We ran PBE0-D3(BJ)//ωB97X-D3(BJ) on the gas-phase dissociative ionization e⁻ + SnMe2(NH2) → SnMe2 + NH2⁺ + 2 e⁻ (remark: not checked against measurements) and found that its thermodynamic energy threshold E_thr at 0 K is 13.21 eV.
We ran rev-vdW-DF2 on the elementary step CH3OH* + I* → CH3O* + HI* on Mo(321) and found that its TS O···H distance (bond cleavage) is 1.72 Å, its H···I distance in the TS geometry (bond making) is 1.74 Å, its magnitude of the imaginary vibrational wavenumber at the saddle point, slab kept rigid is 308 cm-1, its net Bader charge on the adsorbate in the activated complex is -0.61 e and its ZPE correction to the forward barrier is -0.16 eV.